Computed values

Q: What does HSE06 give for a native S interstitial in monoclinic NaSbS2 (remark: further charges may be stable)?
A: The transition level above valence band (0/-2) is 1.13 eV and the transition level below conduction band (0/-2) is 0.45 eV.

Q: What does r2SCAN give for the O–vacancy complex (O_{S}–V_{Mo}) in 2H-MoS2 (remark: O_S–v_Mo(-3) may not be converged; at or just beyond a band edge in HSE06)?
A: The transition level above valence band (-2/-3) is 0.98 eV.